the gas-phase reaction TaBr₅ + HCl → TaBr₄Cl + HBr was studied in PW6B95-D3(BJ)//ωB97X-D3(BJ) (remark: the same calculation in ωB97M-V missed its lab check on activation energies), where its 298 K activation enthalpy for the singlet channel measured from the separated-reactant asymptote equals 11.9 kJ/mol.
the gas-phase reaction Al(CH3)3 + HOSiH2OSiH2OH → Al(OSiH2OSiH2OH)(CH3)2 + CH4 (second reactant: a molecular model of a pair of neighbouring silanols; surface modeled: silica) was studied in r²SCAN-D4//ωB97X-D3(BJ) (remark: not checked against measurements; a proton relay through the neighboring OH wasn't searched, and can be far lower), where its 298 K activation enthalpy for the singlet channel measured from the separated-reactant asymptote equals -43.2 kJ/mol.
the gas-phase abstraction ScBr3 + SiH3 → ScBr2 + SiH3Br was studied in PBE0-D3(BJ)//ωB97X-D3(BJ) (remark: the same calculation in ωB97M-V missed its lab check on activation energies; the saddle lies below the separated products), where its ΔH‡ (298 K, doublet path, vs. separated reactants) equals -40.4 kJ/mol.
the gas-phase reaction Hf(MeCp)2(CH3)2 + B(OH)(OSiH3)2 → Hf(OB(OSiH3)2)(MeCp)(CH3)2 + MeCpH (second reactant: a molecular model of boron's hydroxyl; surface modeled: silica; MeCpH: 1-methylcyclopentadiene) was studied in r²SCAN-D4//ωB97X-D3(BJ) (remark: not checked against measurements; part of the path wasn't followed, so the barrier may be higher), where its 298 K activation enthalpy for the singlet channel measured from the separated-reactant asymptote equals 61.1 kJ/mol.
Within ωB97M(2)//PBE0-D3(BJ), the gas-phase reaction V(NtBu)(OiPr)3 → V(NtBu)(OH)(OiPr)2 + propene (remark: not checked against measurements) is found to have a single-step enthalpy barrier at 298 K of 255.8 kJ/mol.
Within CCSD(T)//ωB97X-D3(BJ), the gas-phase reaction SiHCl₃ + HN(CH₃)₂ → SiHCl₂N(CH₃)₂ + HCl (remark: the same calculation in ωB97M-V missed its lab check on activation energies) is found to have a 298 K activation enthalpy for the singlet channel measured from the separated-reactant asymptote of 14.6 kJ/mol.
the formation of RuH(C₆H₆)(OH) from Ru(C₆H₆) and H₂O by gas-phase oxidative addition was studied in r²SCAN-D4//ωB97X-D3(BJ) (ωB97X-V for some structures) (remark: the same calculation in ωB97M-V missed its lab check on activation energies), where its 298 K activation enthalpy for the singlet channel measured from the separated-reactant asymptote equals -5.0 kJ/mol.
Within ωB97M-V//PBE0-D3(BJ), the gas-phase reaction Rh(allyl)(CO)2 + NH3 → Rh(NH2)(CO)2 + propene (remark: not checked against measurements; the saddle lies below the separated products; the barrier from the reactants' complex may be much higher) is found to have a one-step barrier height in enthalpy at 298 K with respect to the free reactants of 86.5 kJ/mol, a Δ‡G (one step, 298 K, 1 bar, from separated reactants) of 131 kJ/mol, a Δ‡G (one step, 500 K, 1 bar, from separated reactants) of 162 kJ/mol and a Δ‡G (one step, 700 K, 1 bar, from separated reactants) of 192 kJ/mol.